DFT results

Compound	Case	Functional	Remark	d_F-Xe [angstrom]	Adsorbate–surface F–Hf bond length [angstrom]	Height h above the top non-H atom of the adsorbate-free slab [angstrom]
surface-hydroxylated m-HfO₂(-111) (2.3 OH_t and 2.3 OH_br per nm²)	F atom (bonded to Xe, and to Hf of the surface) of intact adsorbed XeF2, coverage 0.76 per nm²	r2SCAN+rVV10	at best metastable, as a reacted form is lower	2.08	2.26	0.4